Calculated properties

amorphous SiO2 with 4.1 OH per nm², surface O atom (bonded to Si, and to V of the adsorbate; accepting an H bond from O; 0.6 Å below the adsorbate-free surface's top heavy atom; one of 2 alike) beside the adsorbed product of the step O-H* + O-VOCl2* → (O)2VOCl* + HCl (earlier: VOCl3 binds at O-H and loses Cl as HCl), coverage 0.69 per nm² / r2SCAN on r2SCAN+rVV10 geometries (remark: one small patch, and a learned potential made the glass; the surface is metastable, as it has a lower form; the product may have lower forms) / Bader charge of O (ground state): -1.31 e / Bader charge of O (with the core hole, counting its charge): -0.80 e
wurtzite aluminum nitride, Al vacancy defect complexed with a substitutional Ga impurity at the Al site, charge -1, spin 1, about C1 symmetry, nucleus: Al with 4 N at 1.86 to 1.89 Å, 3.8 Å from the atom with the most spin, mean of 2 alike / r2SCAN on HSE06 geometries (remark: the isotropic part lacks core polarization) / isotropic ²⁷Al hyperfine coupling a: -14.1 MHz / axial ²⁷Al hyperfine coupling b (A∥ = a + 2b): 0.51 MHz
clean Ir(111), C atom (bonded to 3 H and C) of intact adsorbed (1,5-cyclooctadiene)(ethylcyclopentadienyl)iridium, coverage 0.63 per nm² / r2SCAN ΔSCF on r2SCAN+rVV10 geometries (remark: not checked against measurements; partly dissociated, with a bond stretched by over 18%; a charge-transfer final state, so the main line may lie higher) / core-level C 1s binding-energy shift (relative to C bonded to 3 H and C in gaseous Ir(EtCp)(cod), after adding the adsorbate-free surface's work function): -0.17 eV / final-state (screening) part of the C 1s shift (relative to C bonded to 3 H and C in gaseous Ir(EtCp)(cod), after adding the adsorbate-free surface's work function): -1.43 eV
(-111)-oriented monoclinic HfO2 with a hydroxylated surface holding 2.3 terminal OH, 2.3 bridged OH and 2.3 H2O per square nanometre, surface Hf atom (bonded to 6 O, and to S of the adsorbate; 1.9 Å below the adsorbate-free surface's top heavy atom) beside reacted H2S (split into SH (on Hf) and H (on O)), coverage 0.76 per nm² / PBEsol ΔSCF on r2SCAN+rVV10 geometries (remark: its lab check passed, but had no case like this; its calibration, in a metal, may not carry over; other products may be lower; less sure for a transition metal in a compound) / core-level Hf 4f7/2 binding energy (from the vacuum level of the adsorbate-free surface, calibrated to one measured line): 20.64 eV